Computed values

We ran r2SCAN on Al on BP(110) and found that its γ$_{int}$ is 1.44 J m-2.
We ran r2SCAN on Sb on Si(111) and found that its γ$_{int}$ is 0.414 J m-2.